Calculated properties

When Al(CH3CH(CH2)CH3)3 adsorbed on Al/Ni-terminated NiAl(110) precovered with 1.2 iPr-amd per nm² (1.64 nm² cell, iPr-amd: N,N'-diisopropylacetamidinate) is calculated with r²SCAN+rVV10//rev-vdW-DF2 (remark: a rough estimate, and no saddle; the path's top lies elsewhere), the energy to press the molecule through the layer, relative to the gas is 0.81 eV.